DFT results

Compound & Space group & System & Functional & Remark & Result \\
\hline
monoclinic HfO$_2$ & - & nitrogen–hydrogen complex (N$_{O}$–H$_{i}$), charge 0, at a 3-fold site of O, C1 symmetry, local vibrational mode: the 2nd highest of 2, a bend or wag of H across its bond to N & r2SCAN & - & share of the mode's kinetic energy (on the defect's H) 0.80; share of the mode's kinetic energy (on the defect's N) 0.16 \\
alpha-quartz SiO2 & P3221 & F on O's site next to Sn on Si's site, charge +1, C1 symmetry, local vibrational mode: the only one, mainly a stretch of Si-F, in a phonon gap & r2SCAN & may lie within the host's longitudinal optical band & share of the mode's kinetic energy (on a Si 1.59 Å from the defect's F) 0.45; share of the mode's kinetic energy (on the defect's F) 0.45; angle of the motion from the c axis (for the defect's F) 68 degrees \\
diamond cubic Si & Fd$\bar{3}$m & sulfur–hydrogen complex (S$_{Si}$–H$_{i}$), charge +1, C3v symmetry, local vibrational mode: the 2nd highest of 2, a bend or wag of H across its bond to Si, 2-fold degenerate & r2SCAN & - & share of the mode's kinetic energy (on the defect's H) 0.98 \\
wurtzite GaN & - & lithium–hydrogen complex (Li$_{Ga}$–H$_{i}$), charge -1, C3v symmetry, local vibrational mode: the 5th highest of 6, 2-fold degenerate, in a phonon gap & r2SCAN & - & share of the mode's kinetic energy (on the defect's Li) 0.20; share of the mode's kinetic energy (on an N 1.92 Å from the defect's Li, the highest in share of 3 such) 0.13; share of the mode's kinetic energy (on an N 1.92 Å from the defect's Li, the 2nd highest in share of 3 such) 0.12; share of the mode's kinetic energy (on an N 1.92 Å from the defect's Li, the 3rd highest in share of 3 such) 0.12; share of the mode's kinetic energy (on a Ga 2.65 Å from the defect's Li, the highest in share of 3 such) 0.05; share of the mode's kinetic energy (on a Ga 2.65 Å from the defect's Li, the 2nd highest in share of 3 such) 0.05 \\
4H-SiC & P63mc & B on Si's site next to C on Si's site, 4H polytype, charge +1, C1 symmetry, local vibrational mode: the 3rd highest of 5 found about its light atoms, mostly of atoms other than the defect's C and B, in a phonon gap & r2SCAN & the structure may be metastable in r2SCAN; the structure changed as it relaxed; further local modes may be missing & share of the mode's kinetic energy (on a C 1.85 Å from the defect's C) 0.36; share of the mode's kinetic energy (on a C 1.62 Å from the defect's C) 0.11; share of the mode's kinetic energy (on a C 1.63 Å from the defect's B, the higher in share of 2 such) 0.07; share of the mode's kinetic energy (on a C 1.64 Å from the defect's C) 0.06; share of the mode's kinetic energy (on a C 1.63 Å from the defect's B, the lower in share of 2 such) 0.04; share of the mode's kinetic energy (on a C 1.50 Å from the defect's C) 0.03 \\
beta-Si$_3$N$_4$ & - & carbon–carbon complex (C$_{N}$–C$_{Si}$), charge +2, C1 but nearly Cs symmetry, local vibrational mode: the 2nd highest of 3 & r2SCAN & - & share of the mode's kinetic energy (on the defect's C with the shorter distance to its nearest N) 0.61; share of the mode's kinetic energy (on an N 1.37 Å from the defect's C, the higher in share of 2 such) 0.16; share of the mode's kinetic energy (on an N 1.37 Å from the defect's C, the lower in share of 2 such) 0.15; angle of the motion from the c axis (for the defect's C with the shorter distance to its nearest N) 0 degrees \\